DFT results

Formula, Space group, Case, Functional, Density of states within about 0.4 eV of the Fermi energy [states/eV per atom]
HfZr2CN2, "P3m1, #156", -, PBEsol, 0.294
Lu2Zn17, R-3m, -, LAK, 0.212
MgCd, "P3m1, #156", +1.5% biaxial strain in the (0001) plane, PBE, 0.375
D023 hafnium trialuminide, -, -, rSCAN, 0.258